Computed values

Calculations on the reaction HI* → H* + I* on Ru(0001) precovered with 1.9 chd per nm² (1.59 nm² cell, chd: 1,3-cyclohexadiene) with RPBE//rev-vdW-DF2 (remark: the saddle is mainly another motion than the bond's breaking; the reactant is unbound in this method, so this means little) yield a barrier height from the adsorbed reactant to the transition state of 0.00 eV.
Calculations on the reaction NH3* → NH2* + H* on Ir(111) precovered with 9.7 O per nm² (1.03 nm² cell) with r²SCAN+rVV10//rev-vdW-DF2 (remark: the same calculation in rev-vdW-DF2 missed its lab check on clean surfaces' barriers; the layer rearranges into a higher form than its reference, and a lower one may exist; the barrier may be too high, as the path starts above the reactants' lowest state; the search may have missed a lower arrangement of the layer) yield a barrier height from the adsorbed reactant to the transition state of 1.96 eV and a reverse barrier height, Eb,rev, from products at infinite separation on the surface of 0.51 eV.
Calculations on the decomposition of surface-bound CH3CH2CH2CH3 to surface-bound CH3CH2CH2CH2 and hydrogen adatom on Rh(100) with rev-vdW-DF2 (remark: this method missed its lab check) yield a barrier height from the adsorbed reactant to the transition state of 0.48 eV and a TS energy vs. gas-phase reactant of -0.07 eV.
Calculations on the reaction Ti(N(CH3)2)2Cl2* → Ti(N(CH3)2)Cl2* + N(CH3)2* on Si-terminated C49-TiSi2(021) (axes a < c < b) with rev-vdW-DF2 (remark: this method missed its lab check) yield a barrier height from the adsorbed reactant to the transition state of 0.43 eV and a TS energy vs. gas-phase reactant of -1.26 eV.
With rev-vdW-DF2, we obtain for CH3CH2I* → CH3CHI* + H* on Mo(110) precovered with 2.7 CH2CHCH2/nm² (1.12 nm² cell) (remark: this method missed its lab check on clean surfaces' barriers; the barrier may be too high, as the path starts above the reactants' lowest state; a reactant or product has no intact minimum; further bonds break past the saddle) a barrier height from the adsorbed reactant to the transition state of 0.86 eV.
Calculations on the reaction Cu(cod)* → Cu* + cod* on Al/Cu-terminated θ-CuAl2(101) (cod: 1,5-cyclooctadiene) with optB88-vdW//rev-vdW-DF2 (remark: the same calculation in rev-vdW-DF2 missed its lab check; the saddle has no imaginary mode on a rigid slab; an earlier saddle may be higher) yield a barrier height from the adsorbed reactant to the transition state of 0.05 eV.
With optB88-vdW//rev-vdW-DF2, we obtain for the reaction Ni(CH3N(CH3)CH2C(CH3)O)(dmap)* → Ni(dmap)* + CH3N(CH3)CH2C(CH3)O* on Al-terminated NiAl(100) (dmap: 1-dimethylamino-2-propoxide) (remark: the same calculation in rev-vdW-DF2 missed its lab check; close to its periodic image, so may depend on the cell's size; an earlier saddle may be higher) a barrier height from the adsorbed reactant to the transition state of 0.66 eV.
With r²SCAN+rVV10//rev-vdW-DF2, we obtain for the reaction SiIOCH3* → SiOCH3* + I* on Si-terminated HfSi(210) (axes b < c < a) (remark: the same calculation in rev-vdW-DF2 missed its lab check) a barrier height from the adsorbed reactant to the transition state of 0.13 eV.
With RPBE//rev-vdW-DF2, we obtain for the reaction Al(C2H5)Br* → Al(C2H5)* + Br* on Al-terminated D023-ZrAl3(110) a barrier height from the adsorbed reactant to the transition state of 0.05 eV.
Calculations on the reaction Hf(N(CH3)2)2Cp(NH)* → Hf(N(CH3)2)2CpN* + H* on Hf/N-terminated HfN(100) with RPBE//rev-vdW-DF2 yield a barrier height from the adsorbed reactant to the transition state of 2.03 eV.